Computed values

A sheet of ZrSn2S6 was studied in DFT-PBEsol, where its formation enthalpy equals -0.77 eV atom⁻¹. Within MACE-MPA-0 (machine-learned potential), trigonal ordered Mg0.5Hg0.5Se (space group P3m1) is found to have a formation enthalpy of -0.73 eV atom⁻¹. Within PET-OMAD-S (machine-learned potential), trigonal In2AlN3 (indium aluminum nitride) (space group P3m1) is found to have a formation enthalpy of -0.41 eV atom⁻¹. trigonal Sb2GaAlN4 (space group P3m1) was studied in MACE-MPA-0 (machine-learned potential), where its formation enthalpy equals -0.10 eV atom⁻¹. Within DFT-PBE, wurtzite MgSe (space group P63mc) is found to have a formation enthalpy of -1.26 eV atom⁻¹. When MgSe (NaCl type (B1), Fm-3m) is measured, the formation enthalpy is -272 kJ/mol (298 K). SrCaTe2 (space group R-3m) was studied in DFT (LDA), where its formation enthalpy equals -1.74 eV atom⁻¹. Within PBE+D3, PbSi5C6 (space group P3m1) (remark: doubtful: it includes the strain energy of another functional's geometry) is found to have a formation enthalpy of 0.05 eV atom⁻¹. Within DFT-PBE, monoclinic Zr5TiN6 (zirconium titanium nitride) (space group C2/m) (remark: doubtful: it includes the strain energy of another functional's geometry) is found to have a formation enthalpy of -1.72 eV atom⁻¹. Within DFT-PBEsol, monoclinic Ge2Sb2Se5 (space group Cm) is found to have a formation enthalpy of -0.21 eV atom⁻¹. Within PET-OMat-S (machine-learned potential), orthorhombic YZnSn intermetallic (space group Imma) is found to have a formation enthalpy of -0.44 eV atom⁻¹. Within DFT-PBE, ThCr2Si2-type Co2LaP2 (remark: doubtful: it includes the strain energy of another functional's geometry) is found to have a formation enthalpy of -1.01 eV atom⁻¹. hexagonal Ta2VN3 (tantalum vanadium nitride) (space group P-6) was studied in DFT-PBEsol, where its formation enthalpy equals -1.26 eV atom⁻¹. tetragonal ZrGeO4 (space group I-4m2) was studied in DFT-PBEsol, where its formation enthalpy equals -2.53 eV atom⁻¹. monoclinic TlNaSb2Se4 (space group C2/m) was studied in PET-OMAD-S (machine-learned potential), where its formation enthalpy equals -0.48 eV atom⁻¹. Pb2ZrSnO6 (space group I4/m) was studied in DFT-r2SCAN (remark: doubtful: it includes the strain energy of another functional's geometry), where its formation enthalpy equals -2.24 eV atom⁻¹. GeBi2S2Te2 (space group R3m) was studied in vdW-DF-cx (remark: doubtful: it includes the strain energy of another functional's geometry), where its formation enthalpy equals -0.27 eV atom⁻¹. rhombohedral PbSnAs2 (lead tin arsenide) (space group R3m) was studied in PET-OMAD-S+D3(BJ) (machine-learned potential), where its formation enthalpy equals 0.14 eV atom⁻¹. Within PBE+U, tetragonal Ba4VRuO8 (barium vanadium ruthenium oxide) (space group P4/mmm) is found to have a formation enthalpy of -2.71 eV atom⁻¹. rhombohedral CaTi4Se8 (calcium titanium selenide) (space group R-3m) was studied in optB88-vdW (remark: doubtful: it includes the strain energy of another functional's geometry), where its formation enthalpy equals -1.32 eV atom⁻¹. InGaAl3N5 (space group R3m) was studied in MACE-MPA-0 (machine-learned potential), where its formation enthalpy equals -0.91 eV atom⁻¹. monoclinic TaW2ReS8 (tantalum tungsten rhenium sulfide) (space group P2/m) was studied in DFT (LDA) (remark: doubtful: it includes the strain energy of another functional's geometry), where its formation enthalpy equals -0.77 eV atom⁻¹. orthorhombic NiCuSnBi intermetallic (space group Pmm2) was studied in PET-OMat-S (machine-learned potential), where its formation enthalpy equals -0.02 eV atom⁻¹. Within DFT-PBEsol, rhombohedral ordered FeGe0.25Si0.75 (space group R3) is found to have a formation enthalpy of -0.49 eV atom⁻¹. rhombohedral Hg2AsCl (space group R3m) was studied in MACE-MPA-0 (machine-learned potential), where its formation enthalpy equals -0.20 eV atom⁻¹. Within rSCAN, rhombohedral PbZnTe2 (lead zinc telluride) (space group R-3m) (remark: doubtful: it includes the strain energy of another functional's geometry) is found to have a formation enthalpy of -0.32 eV atom⁻¹. Within RPBE, BaHf3O6 (space group R32) (remark: doubtful: it includes the strain energy of another functional's geometry) is found to have a formation enthalpy of -2.70 eV atom⁻¹. Within PW91, monoclinic Sn2SiC3 (space group Cm) (remark: doubtful: it includes the strain energy of another functional's geometry) is found to have a formation enthalpy of 0.53 eV atom⁻¹. rhombohedral Ru2NiCo intermetallic (space group R-3m) was studied in DFT-PBEsol, where its formation enthalpy equals 0.17 eV atom⁻¹. Within DFT-PBEsol, hexagonal In2NP (space group P-6m2) (remark: doubtful: it includes the strain energy of another functional's geometry) is found to have a formation enthalpy of 0.71 eV atom⁻¹. orthorhombic In2B2N3P (space group Pmm2) was studied in rSCAN (remark: doubtful: it includes the strain energy of another functional's geometry), where its formation enthalpy equals 0.13 eV atom⁻¹. orthorhombic KScSn2O6 (potassium scandium tin oxide) (space group Amm2) was studied in DFT-PBE, where its formation enthalpy equals -1.93 eV atom⁻¹. trigonal Al4In2N3Sb3 (space group P3m1) was studied in r²SCAN+SOC (remark: doubtful: it includes the strain energy of another functional's geometry), where its formation enthalpy equals -0.30 eV atom⁻¹.